First-principles data

With r²SCAN, we obtain for Sn substituting for Co at the coincidence interface of Si-terminated CoSi2(111) with β-Si3N4(0001) (one solute atom per 0.49 nm², matched at 4:1 surface cells, rotated by 0°, Si3N4 strained by -1.2% and -1.2%) (remark: not checked against measurements; an idealized interface, with no sites tried inside the Si3N4; depends on the coverage, as the cell is narrow; the fracture surfaces are metastable) a surface segregation energy of a substitutional solute from bulk CoSi$_2$ onto the CoSi$_2$ fracture surface (< 0 when bound) of -2.96 eV.
Calculations on N2H4 adsorbed on Mo(110) precovered with 1.1 PhMe per nm² (slab area 1.75 × 10⁻¹⁴ cm² per cell) with rev-vdW-DF2 (remark: this method missed its lab check on clean surfaces; the clean surface's cell may differ in width) yield a change in adsorbate binding energy from the clean surface (positive = weakened, negative = strengthened) of 0.21 eV.
Calculations on the reaction Al* + 3 F* + 2 CH3COOH(g) → AlF(CH3COO)2(g) + 2 HF(g) at the added Al atom (originally bonded to 5 F) on defective α-AlF$_3$(01$\bar{1}$2) surface with one AlF$_3$ added as an ad-unit (periodic surface cell, 1.92 nm² in area) with rev-vdW-DF2//r2SCAN+rVV10 (remark: r2SCAN+rVV10 missed its lab check on which materials etch) yield an overall reaction energy per atom removed of 2.56 eV.
Calculations on cleavage fracture on a (100) plane decorated with Ru_Cu substitutional defects in Cu (space group No. 225) (Γ_Ru = 3.92 nm⁻² (1 per 4 primitive 2D cells), cell charge q = 0, cleaved between atomic planes spaced by 1.79 Å) with RPBE on rescaled r2SCAN geometries (remark: not checked against measurements; may be of another magnetic state) yield a relaxed cleavage energy (sum over both faces) of 2.89 J/m².
Calculations on one impact of a neutral 50 eV Ar atom on α-quartz SiO2(0001) with 9.7 geminal silanols per nm² (incident along the normal, aimed at a point 0.1 Å from the highest Si atom, on a line that passes 1.36 Å from O at the top and 1.42 Å from O 0.2 Å below the top, slab at 0 K, depths below the host's highest atom, negative above it) with r2SCAN molecular dynamics (remark: one trajectory, not a mean) yield a projectile depth in the 0.8 fs snapshot of -3.02 Å, a projectile depth in the 5 fs snapshot of -2.37 Å, a projectile depth in the 9.2 fs snapshot of -1.73 Å, a projectile depth in the 13.5 fs snapshot of -1.10 Å, a projectile depth in the 19 fs snapshot of -0.42 Å and a projectile depth in the 21.1 fs snapshot of -0.25 Å.
Calculations on the etch step (*Ge)2SiCl2 + Cl(g) → (*Ge)SiCl3 + *Ge• (Cl• breaking the Si-Ge back bond, from the Si side; once the site has reacted with 1 Cl2) on Si0.5Ge0.5(100)-(2×1), with one Cl on each dimer atom (at a site where one Si atom starts bonded to Cl at 2.03, Cl at 2.09, Ge at 2.37, Ge at 2.43 Å, 1.22 nm² cell) with RPBE//r2SCAN+rVV10 (remark: r2SCAN+rVV10 missed its lab check on barriers; a higher saddle may lie on the way; includes the strain of a crowded layer; one random arrangement of the alloy; semilocal DFT tends to lower or remove radicals' barriers; the path was followed in a higher electronic state; the saddle covers only a later part of the step; the saddle may be that of another motion; without the halogen atom's spin-orbit coupling) yield a transition-state energy relative to the separated reactants of -0.16 eV.
Calculations on an In$_{\mathrm{Hf}}$-Ta$_{\mathrm{Hf}}$ pair in monoclinic HfO$_2$ (charge +1, spin 1/2, about C1 symmetry, nucleus: O with 3 Hf at 2.04 to 2.19 Å, 2.7 Å from the atom with the most spin) with r2SCAN on HSE06 geometries (remark: in a test radical the isotropic part was over 25% off the all-electron value) yield a ¹⁷O hyperfine coupling (A$_{xx}$ + A$_{yy}$ + A$_{zz}$)/3 of -15.1 MHz and a ¹⁷O anisotropic HFCC A$_{aniso}$ (A∥ = A$_{iso}$ + 2A_aniso) of -14.1 MHz.
With r²SCAN, we obtain for a N$_{\mathrm{O}}$-H$_{\mathrm{i}}$ pair in sinoite (N$_2$OSi$_2$) (most stable geometry for each charge state) (remark: the pair may not be bound; not checked against measurements) a (0/-2) thermodynamic transition level above the valence band edge of 4.78 eV, a rate of change with pressure of E$_T$ − E$_V$ for the (0/-2) level of 37 meV/GPa and a pressure coefficient of the depth of the (0/-2) charge transition level below the conduction band edge of 29 meV/GPa.
Calculations on N on O's site next to a vacancy of Al in theta-Al2O3 (space group C2/m) (charge 0, spin 1, on the Al site with 4 O at a mean 1.77 Å and the O site with 3 Al at a mean 1.83 Å, about Cs symmetry, nucleus: Al with 4 O at 1.76 to 1.84 Å and 1 N at 2.30 Å, 2.3 Å from the atom with the most spin, mean of 2 alike) with PBEsol on HSE06 geometries yield a ²⁷Al nuclear quadrupole coupling constant (NQCC) of 6.29 MHz and an integrated spin magnetization in the atom's Voronoi volume of 0.015 electrons.
Calculations on the L12 Al$_3$Sc Σ5 (310)[001] symmetric tilt boundary with Ta replacing Sc (1.89 at/nm² of solute) with PBEsol + Landauer transport (remark: the same calculation in r2SCAN missed its lab check on pure metals' clean boundaries; may not be converged) yield a RA_doped − RA_clean of 0.040 fΩ m², a resistance–area product (RA) of 1.80 fΩ m², a mean probability of electron backscattering at the interface of 51.1 % and a G/A (Landauer) of 0.2844 ×10¹⁵ S/m².
With HSE06 on r2SCAN geometries, we obtain for an O atom (bonded to 1 Ga and 2 Zn; 2.54 Å from the defect) at an O vacancy holding two H (charge 0; as two H on metals; the missing O was bonded to 1 Ga and 3 Zn; nearest metals Ga at 1.7 Å, Zn at 2.2 Å, Zn at 2.4 Å, Zn at 2.5 Å and Zn at 3.3 Å) in amorphous Ga-Zn oxide (Ga:Zn = 1:2) (remark: such values missed their lab check; a learned potential made the glass; includes a lasting rearrangement of the glass) a ¹⁷O quadrupolar coupling constant C_Q of 4.89 MHz.
With LAK on r2SCAN geometries, we obtain for an O atom (bonded to 4 In; 2.46 Å from the defect) at an O vacancy (charge +2; the missing O was bonded to 3 In; nearest metals In at 2.3 Å, In at 2.5 Å, In at 2.8 Å, In at 3.2 Å and In at 3.2 Å) in non-crystalline In-Zn oxide of metal composition In:Zn = 5:1 (remark: such values missed their lab check; a learned potential made the glass) a ¹⁷O quadrupolar coupling constant C_Q of -2.60 MHz.
With HSE06 on r2SCAN geometries, we obtain for an O atom (bonded to 3 Ga; 3.05 Å from the defect) at an O vacancy (charge +2; the missing O was bonded to 3 Ga; nearest metals Ga at 2.4 Å, Ga at 2.5 Å, Ga at 2.7 Å, Ga at 3.1 Å and Ga at 3.7 Å) in amorphous Ga2O3 (remark: such values missed their lab check; a learned potential made the glass; includes a lasting rearrangement of the glass) a ¹⁷O quadrupolar coupling constant C_Q of 5.94 MHz.
With HSE06 on r2SCAN geometries, we obtain for a Ga atom (bonded to 4 O; 3.89 Å from the defect) at an O vacancy (charge +2; the missing O was bonded to 1 In, 1 Ga and 2 Zn; nearest metals Ga at 2.5 Å, In at 2.6 Å, Zn at 2.6 Å, Zn at 3.4 Å and Ga at 3.5 Å) in amorphous In-Ga-Zn-O (In:Ga:Zn = 1:2:1) (remark: such values missed their lab check; a learned potential made the glass) a nuclear quadrupole coupling constant C_Q of ⁷¹Ga of -19.1 MHz.
Calculations on β-phase Si$_3$N$_4$(0001) with 6.0 NH$_2$ and 6.0 NH per nm² and 5.3 HF per nm² adsorbed on it (periodic surface cell, 1.50 nm² in area) with r2SCAN+rVV10 yield a number of back bonds broken in the simulation cell of 0.
Calculations on the reactant adduct in the vapor-phase protolysis step Ti(CH$_3$)(NH$_2$)Cl$_2$ + NH$_3$ → Ti(CH$_3$)(NH$_2$)$_2$Cl + HCl (spin multiplicity 1) with r2SCAN-D4//ωB97X-D3(BJ) (remark: not checked against measurements) yield a ΔH_298 with respect to the isolated reactants of -56.3 kJ mol⁻¹.